Crystal & Space group & System & Functional & Remark & Result \\
\hline
ScHfP2 (110) surface & I41/amd & 3.7 Å thick film & DFT-PBEsol & doubtful & mean density of states in a window of roughly ±0.2 eV centred on E_F 0.494 states/eV per atom \\
BaLa2O2 (100) surface & I4/mmm & 8.3 Å thick film & DFT-r2SCAN & - & surface energy σ 0.58 J/m2 \\
NbRh & P4/mmm & lithium atom occupying a niobium lattice site (Li(Nb)), 1 of 16 replaced & DFT-r2SCAN & doubtful & substitutional energy 0.73 eV \\
V5Pd7 (100) surface & C2/m & 4.1 Å thick film & DFT-PBEsol & doubtful & magnetization M 0.24 μ_B/atom \\
Co2Ni2InSnSb2 & Pmm2 & - & HISS & - & v_t (polycrystal) 2.521 km/s; elastic Debye temperature θ_D 330.4 K \\
Ca2Cu3Ge & P63/mmc & (10-10) surface, 13.8 Å film & DFT-r2SCAN & - & mean density of states in a window of roughly ±0.2 eV centred on E_F 0.484 states/eV per atom \\
Fe7Rh & R-3m & neutral Fe vacancy (next to 11 Fe and 3 Rh), 32-atom cell & DFT-r2SCAN & - & mean density of states in a window of roughly ±0.4 eV centred on E_F 0.641 states/eV per atom; near-E_F spin polarization -53.34 %; total spin moment m_s of the cell 78.47 Bohr magnetons; maximum atom-resolved spin moment 3.048 Bohr magnetons \\
Mg2Zn2SeTe3 & Pm & chlorine atom occupying a selenium lattice site (Cl(Se)), 1 of 4 replaced & DFT-HSE06 & - & theoretical widest gap in the density of states around E_F 1.793 eV; theoretical gap between the highest occupied and lowest unoccupied levels 0.000 eV \\
CsHg2GaTe4 & I222 & - & rMS-RPBEl & - & theoretical min. direct gap 1.578 eV \\
Zr3N & R-3c & neutral nitrogen monovacancy (V(N)), N-rich limit, 32-atom supercell & DFT-PBEsol & - & formation enthalpy 4.11 eV \\
cubic Laves phase YbRh2 & - & - & r2SCAN+SOC & 4f moments left out & mean density of states in a window of roughly ±0.4 eV centred on E_F 0.888 states/eV per atom; maximum atom-resolved spin moment 0.108 Bohr magnetons; maximum absolute local orbital moment 0.020 Bohr magnetons \\
perovskite ScCrO3 (001) surface & - & 10.0 Å thick film & DFT-HSE06 & not the ground state & maximum atom-resolved spin moment 2.563 Bohr magnetons \\
O1-NiO2 & - & scandium atom occupying a nickel lattice site (Sc(Ni)), 1 of 9 replaced & rVV10 & doubtful & total spin moment m_s of the cell 0.105 Bohr magnetons; maximum atom-resolved spin moment 0.012 Bohr magnetons \\
Rb2ZrBr6 & - & (111) surface slab, thickness: approx. 12 Å, indexing: ordered cell, substitution: Tl for outermost Rb & DFT-HSE06 & - & valence band maximum below the vacuum level 7.57 eV \\
Y3ZnAg2 & P-3m1 & - & DFT-r2SCAN & - & E_form -0.37 eV per atom \\
Ba2Nb5O9 & P4/mmm & ruthenium atom occupying a niobium lattice site (Ru(Nb)) (5-fold site), 1 of 10 replaced & PET-OMat-S (machine-learned potential) & - & substitutional energy 2.92 eV \\
Mg2GeO4 & Fddd & neutral germanium monovacancy (V(Ge)), 28-site supercell & PBEsol+SOC & - & total spin moment m_s of the cell 4 Bohr magnetons; maximum atom-resolved spin moment 0.750 Bohr magnetons; maximum absolute local orbital moment 0.004 Bohr magnetons \\
CrZrCN (11-20) surface & R3m & 4.7 Å thick film & DFT-PBEsol & not the ground state & magnetization M 0.19 μ_B/atom \\
Ti3MoC3N & Cm & - & GFN1-xTB (tight binding) & - & mean atomic volume 9.9 Å^3/atom \\
SrZrGeO5 & C2/c & neutral O vacancy (site 1 of 3), 32-atom cell, from the pure elements & DFT-PBEsol & - & formation enthalpy 6.80 eV \\
Zr4Sn2CN & P-3m1 & - & DFT-HSE06 & - & theoretical bandgap 0.00 eV \\
Ca3Zn2Si4 (110) surface & C2/m & 7.7 Å thick film & HISS & doubtful: it includes the strain energy of another functional's geometry & surface energy σ 0.98 J/m2 \\
Ga2Al4P3As3 & P3m1 & germanium atom occupying a gallium lattice site (Ge(Ga)) (site 1 of 2), 1 of 8 replaced & DFT-r2SCAN & - & a 3.937 angstrom; lattice parameter c 19.41 angstrom; doped-site bond distance d_avg, averaged over the 4 nearest neighbours 2.461 angstrom; relative change in volume per atom 0.345 % \\
BaCaMg & I4mm & Cu substituting for Mg, 1 in 9 & DFT-PBEsol & - & mean density of states in a window of roughly ±0.4 eV centred on E_F 1.075 states/eV per atom \\